{"compound": "MgAgAuAl", "space_group": "F-43m", "method": "r2SCAN", "E_form [eV atom⁻¹]": -0.3}
{"compound": "YCu6In6", "space_group": "Immm", "method": "r2SCAN", "E_form [eV atom⁻¹]": -0.2}
{"compound": "RbCaBi", "space_group": "P4/nmm", "method": "r²SCAN+rVV10", "E_form [eV atom⁻¹]": -0.9}
{"compound": "ordered PtIn0.5Al0.5", "space_group": "P6_3/mmc", "method": "r2SCAN", "E_form [eV atom⁻¹]": -0.8}
{"compound": "RbNa2Pa2O7", "space_group": "I4/mmm", "method": "r2SCAN", "E_form [eV atom⁻¹]": -2.9}
{"compound": "La3AlSe2", "space_group": "Immm", "method": "r²SCAN+rVV10", "E_form [eV atom⁻¹]": -1.6}
{"compound": "Ti12GaSn3", "space_group": "Pmmm", "method": "r2SCAN", "E_form [eV atom⁻¹]": -0.3}
{"compound": "ordered CaGa0.25Al0.75", "space_group": "Pmm2", "method": "r2SCAN", "E_form [eV atom⁻¹]": -0.3}